First-principles data

| compound | space group | system | experimental value | functional | remark | electron affinity (EA) [eV] |
|---|---|---|---|---|---|---|
| TaGaOCl₄ | - | 2D sheet | - | hybrid DFT (HSE06) | - | 4.73 |
| Cs2PbSbH | P21/m | (010) surface, 7.0 Å film | - | DFT (PBEsol) | - | 2.25 |
| (11-20)-oriented ordered LaPtSb₀.₅P₀.₅ surface | P3m1, no. 156 | 4.4-Å-thick slab | - | DFT (r2SCAN) | - | 2.89 |
| lisiguangite (CuPtBiS₃) | - | (001) surface plane, 6.2-Å-thick slab | - | DFT (r2SCAN) | - | 4.43 |
| (100)-oriented BeCdSe₂ surface | Pmn2₁, no. 31 | 7.8-Å-thick slab | - | mTASK | - | 2.47 |
| (11-20)-oriented CdAl₄Sb₄S surface | R3m, no. 160 | 6.5-Å-thick slab | - | DFT (r2SCAN) | - | 4.65 |
| In3GaPSb3 | R3m | (11-20) surface, 11.1 Å film | - | DFT (PBEsol) | - | 4.05 |
| (010)-oriented Cd₃Se₂Te surface | Imm2, no. 44 | 13.2-Å-thick slab | - | r2SCAN+SOC | - | 4.23 |
| RhNbSe2Te2 | Pm | sheet, 1 layer | - | r2SCAN+D3(BJ) | doubtful | 5.00 |
| (110)-oriented BaSn₂Te₃ surface | Pmc2₁, no. 26 | 4.1-Å-thick slab | - | DFT (PBEsol) | - | 3.46 |
| BeO | P63/m | (0001) surface, 8.3 Å film | BeO (P63mc): electron affinity = 1.5 eV | SCAN | - | 1.23 |
| (11-20)-oriented ordered In₀.₂₅Ga₀.₇₅P₀.₇₅Sb₀.₂₅ surface | P3m1, no. 156 | 6.0-Å-thick slab | - | HISS+SOC | - | 4.30 |